DFT results

crystal & symmetry & method & density of states within about 0.4 eV of the Fermi energy [states/eV per atom] \\
\hline
Al2Ca2Ga & C2/m, #12 & r2SCAN+SOC & 0.414 \\